Computed values

δ-Pd$_2$Al$_3$; r²SCAN; net magnetization: 0.00 μB/atom
Ca1 Lu1 Si2 (Pmma); r²SCAN; net magnetization: 0.00 μB/atom
Al1 Cl3 Li1 Nb2 Se3 Te1 (R3); optB86b-vdW; net magnetization: 0.00 μB/atom
Pt2 Ti1 Zn1 (Pmmn); r²SCAN; net magnetization: 0.00 μB/atom
Gd3 N1 O5 Ti1 (Cmc2$_1$); HSE (remark: the magnetic order is undecided); net magnetization: 0.00 μB/atom
Ru1 Si2 (C2/m); r²SCAN; net magnetization: 0.00 μB/atom
Ge2 Sn1 Te1 Zr2 (Cmcm); r²SCAN; net magnetization: 0.00 μB/atom
Ca1 Cu5 O12 V2 (P2$_1$/m); r²SCAN (remark: the magnetic order is undecided); net magnetization: 0.00 μB/atom
Mg1 Se1 (P6$_3$/mmc); rev-vdW-DF2; net magnetization: 0.00 μB/atom
Ir2BeSi (P4/mmm); GGA-PBEsol; net magnetization: 0.00 μB/atom
HfTa2C (R-3m); r²SCAN; net magnetization: 0.00 μB/atom
CaPt8Zn23 (P4/mmm); GGA-PBEsol; net magnetization: 0.00 μB/atom